{"formula": "titanium substituted for nickel at the (110) twin boundary in MnP-structured NiSi", "case": "ground-state solute position, one solute per 0.68 nm² of boundary", "xc": "r2SCAN", "nearest Si neighbor distance of the Ti solute [angstrom]": 2.42, "nearest Ni neighbor distance of the Ti solute [angstrom]": 2.52, "Bader charge on the Ti solute atom [e]": 1.28, "Voronoi volume V_V of solute Ti [Å3]": 12.8}